Calculated properties

crystal; space group; theory; magnetic moment [μB per atom]
Ca2Co12P7; P-6; r²SCAN; 0.36
SrMn2P2; Pnma; r²SCAN+rVV10; 0.00
MgInZrN3 (magnesium indium zirconium nitride); Imm2, no. 44; r²SCAN; 0.00
SrV3Si2; Cmcm; r²SCAN; 0.00